Calculated properties

## amorphous In-Ga-Zn oxide (In:Ga:Zn = 2:3:1), In atom (neighbours O at 2.11, 2.12, 2.12, 2.14, 2.25 and 2.29 Å; nearest metal Zn at 2.79 Å), defect-free, quenched sample 3
r²SCAN results
remark: not checked against measurements; a learned potential made the glass
ΔE_B(In 1s, initial state) with respect to the pristine-film In average: -0.18 eV

## palladium silicide (P-62m), carbon trapped by the silicon vacancy, lowest in energy of the symmetry-distinct Si sites, C–Pd coordination number 6
r²SCAN results
remark: not checked against measurements
binding energy of interstitial carbon to the vacancy excluding ZPE (positive for attraction): 0.59 eV
interstitial C–vacancy binding energy including zero-point energy (positive = attractive): 0.62 eV